First-principles data

Task: estimate the hybrid DFT (HSE06) result for a 2D slab of Sc2Se2Te.
Answer: theoretical band gap 1.0 eV

Q: What does DFT (r2SCAN) give for VN (vanadium mononitride) (No. 194)?
A: The density is 6.256 g/cm³, the mean distance to the nearest neighbour is 2.063 Å, the lattice constant a is 2.749 Å, the lattice constant c is 5.270 Å and the shortest distance from V to another atom is 2.063 Å.
Measurements on VN (Fm-3m) find a density of 6.13 g/cm³ (298 K).